wurtzite AlN with As on 2.08% of the anion sites, stress-free, Al48N47As cell, single domain; GGA-PBEsol (remark: not checked against measurements); e33 1.60 C/m2; e31 -0.62 C/m2; e15 -0.34 C/m2; substrate-clamped piezoelectric coefficient (e31,f) -1.11 C/m2
the reaction (CH3)2NNH2* → N(CH3)2* + NH2* on Mo(110) precovered with 3.6 PF3 per nm², 1.12 nm² cell; r²SCAN+rVV10//rev-vdW-DF2 (remark: the same calculation in rev-vdW-DF2 missed its lab check on clean surfaces' barriers; any barrier to entering the layer is left out); apparent activation barrier, referenced to the gas-phase reactant -1.83 eV
gallium(III) arsenide, Ga_As–Zn_Ga pair, charge 0, spin 1/2, about Cs symmetry, nucleus: As with 4 Ga at 2.45 to 2.46 Å, 4.02 Å from the atom with the most spin, mean of 2 alike; HSE (remark: probably depends on the cell's size); Voronoi spin population of the atom 0.062 electrons; atomic s spin population ρ_s (PAW sphere) 0.002 electrons; p-orbital spin population in the atom's PAW sphere 0.035 electrons; integrated d spin density inside the atomic PAW sphere 0.001 electrons
InAl₇N₈ (space group Cm, monoclinic), Mn_In, an ordered alloy; HSE (remark: this method missed its lab check on levels); PL band width W(300 K) for electron capture by the 0 state 0.64 eV
TS2 for Sc–O cleavage in ScCl₂(H₂O)-OSc(OH)₂(H₂O) (Sc₂O₃ cluster model) by F⁻ in water, 3 further explicit waters, etchant at 1 mol/L, a path on which the metal first binds the new group; at this point: Sc-O breaks and H transfer; ωB97M-V/SMD//B3LYP-D4; Sc-O Wiberg bond order (bond to the leaving group) 0.16; partial charge on the central Sc from IAO population analysis 1.18 e; charge of the departing O atom in the intrinsic atomic orbital basis -0.77 e
monoclinic (P21/c) Hf0.5Zr0.5O2 with Sc on 6.25% of the cation sites and H on 3.12% of the anion sites, stress-free, one quasi-random Hf15Zr15Sc2O62H2 cell; GGA-PBEsol (remark: not checked against measurements); shortest cell edge in the pseudocubic setting 5.116 Å; intermediate edge length of the pseudocubic cell 5.178 Å; maximum pseudocubic lattice parameter 5.283 Å
the reaction CH3C(O)CHCCH2* → CH3C(O)CHCCH* + H* on Sc/Si-terminated ScSi(010) (axes c < a < b); harmonic transition-state theory on r²SCAN+rVV10//rev-vdW-DF2 (remark: the same calculation in rev-vdW-DF2 missed its lab check on barriers); log10 k_f(200 °C) in s⁻¹ 4.3; log10 k_f(300 °C) in s⁻¹ 5.9; log10 k_f(400 °C) in s⁻¹ 6.9; log10 of the backward rate constant in site⁻¹ s⁻¹ at 300 °C and unit coverages 4.6; log10 of the reactive sticking probability at 300 °C 0.0
amorphous 3:1:1 indium-gallium-zinc oxide, O atom (of a hydroxyl; neighbours In at 2.10 Å (which has 6 O), In at 2.11 Å (5 O), In at 2.25 Å (6 O); H at 0.991 Å; 0.99 Å from the defect) at interstitial H (charge +1; as a hydroxyl; nearest metals In at 2.3 Å, In at 2.6 Å, In at 2.7 Å, In at 2.9 Å and In at 3.3 Å); r²SCAN with half a core hole (remark: such values missed their lab check; a learned potential made the glass; includes a lasting rearrangement of the glass); E_onset(with defect) − E_onset(without defect) for the same atom's O K-edge absorption 2.41 eV; O K-edge absorption centroid shift relative to the same atom without the defect 1.59 eV
scandium trialuminide (space group Pm-3m, cubic), freestanding 3.07-nm-thick (111)-oriented thin film, 13 atomic layers, with 3.5 F atoms/nm² adsorbed in an ordered layer on the top face; RPBE on rescaled r²SCAN geometries (remark: this method missed its lab check on elements' work functions); average work function of the top and bottom surfaces 4.22 eV
the aqueous reaction SiF2(NHSiH3)2 + H2O2 → SiH3(NH2) + SiF2(OOH)(NHSiH3), undissociated molecules at 1 mol/L in pure water, no explicit solvent; LC-ωPBE-D3(BJ)/SMD//B3LYP-D4 (remark: checked against only a few measurements); free energy of reaction ΔG_r (T = 25 °C) 8.5 kJ/mol
silanol-terminated alpha-cristobalite SiO₂ (101) surface, 4.9 OH nm⁻², all single silanols, etch step (*NH)(*O)2SiF + H2O(g) → (*O)2SiF(OH)···*NH2 (H2O adding across the Si-N back bond; NH in place of one of the site's O neighbours), 1.63 nm² cell; transition-state theory on ωB97M-V//r²SCAN+rVV10 with a CCSD(T) cluster correction (remark: r2SCAN+rVV10 missed its lab check on barriers); log10(rate/s⁻¹) per free site, from the gas at 1 Torr and 25 °C -16.3; log10(rate/s⁻¹) per free site, from the gas at 1 Torr and 250 °C -8.6; log10(rate/s⁻¹) per free site, from the gas at 1 Torr and 600 °C -4.4; log10 of the rate constant (s⁻¹) from the adsorbed state at 25 °C -15.2; log10 of the rate constant (s⁻¹) from the adsorbed state at 250 °C -3.6; log10 of the rate constant (s⁻¹) from the adsorbed state at 600 °C 2.5
antiferrodistortive strontium titanium oxide, Pd_Ti, charge -1, spin 1/2, about C1 symmetry, nucleus: O with 1 Ti at 1.89 Å, 1 Pd at 2.00 Å and 4 Sr at 2.63 to 2.89 Å, 2.0 Å from the atom with the most spin; DD-PBE0 on HSE06 geometries (remark: some of the distortion may be the host's own); isotropic part of the ¹⁷O hyperfine tensor -16.4 MHz; anisotropic ¹⁷O hyperfine coupling constant b (A∥ = a + 2b) -2.84 MHz; C_Q(¹⁷O) -5.27 MHz; Voronoi spin population of the atom 0.013 electrons